Calculated properties

Within LC-ωPBE-D3(BJ)/SMD//B3LYP-D4, the aqueous oxidation of the Si-Si bond of SiF3-SiF3 (a cluster model of silicon) by HO2⁻ (3 further explicit waters, etchant at 1 mol/L, multistep oxidation) (remark: this method missed its lab check) is found to have a reactant-complex free energy at 25 °C, referenced to the free reactants of 19.9 kJ/mol, a Gibbs energy of activation Δ‡G for TS1 measured from the isolated reactants (formation of the Si-O bond, 25 °C) of 23.5 kJ/mol, a ΔG for forming the first intermediate, an adduct, from the separate reactants at 25 °C of -101.8 kJ/mol, a ΔG of TS2 vs. separated reactants (Si–O formation, 25 °C) of -86.6 kJ/mol, a G_rel of intermediate 2 (adduct, 25 °C, reference: reactants at infinite separation) of -98.3 kJ/mol and a Gibbs energy of the third transition state relative to the separated reactants (Si-O forms, Si-Si breaks, O-O breaks and 3 H transfers, 25 °C) of -51.6 kJ/mol.